Calculated properties

compound & symmetry & system & method & result & measured \\
\hline
Hf2Te & C2/m, no. 12 & +2% biaxial strain in the (001) plane & GGA-PBEsol & volume 23.7 A^3/atom & - \\
V11Co & Immm & -2.4% uniaxial strain along [001] & PBEsol+DMFT & calculated E_g 0.00 eV & - \\
Ta4SnC2As & P-6m2 & - & AM05 & DOS within ~0.2 eV of E_F 0.397 states/eV per atom & - \\
TlMnF3 & Pm-3m & +2% uniaxial strain along [001] & GGA-PBEsol & D_calc 7.002 g/cm3; average nearest-neighbor distance ⟨d_NN⟩ 2.275 Å; smallest first-neighbour distance of thallium 2.957 Å; distance from Tl to its farthest first-shell neighbor 2.996 Å; mean transverse normal strain -0.606 % & unstrained TlMnF3 (cubic perovskite, Pm-3m): density 6.79 g/cm³ \\